Simulation summary

RPBE ΔSCF on r2SCAN+rVV10 geometries predicts that a Cl atom (bonded to 3 Ta of the surface; one of 3 alike) of reacted MoCl5 (split into Cl2Mo (on Ta) and 3 × Cl (on Ta)) on bare θ-TaN(0001), ending in Ta (coverage 1.12 per nm²) (remark: not checked against measurements; the surface is metastable, as it has a lower form; other products may be lower) has a Cl 2p3/2 BE shift (after adding the work function of the surface without adsorbates, reference: Cl attached to H in HCl vapor) of -2.26 eV.

rev-vdW-DF2//r2SCAN+rVV10 predicts that the reaction O-SiHMe2* + O3 → O-SiMe2(OOOH)* (oxidant's insertion; following O-H* + SiH2Me2 → O-SiHMe2* + H2; the grafted Si is bonded to one O of the surface) on hydroxylated α-cristobalite SiO₂(101) with 4.9 single silanols per nm² (1.63 nm² cell) (remark: not checked against measurements; one determinant describes ozone poorly) has a surface reaction barrier from the adsorbed reactant, E_act of -0.01 eV, an apparent barrier referenced to separated reactants of -0.31 eV, a reverse activation barrier Ea(rev) of 3.17 eV and an overall reaction barrier, maximum energy rise from any state to a subsequent state of 0.00 eV.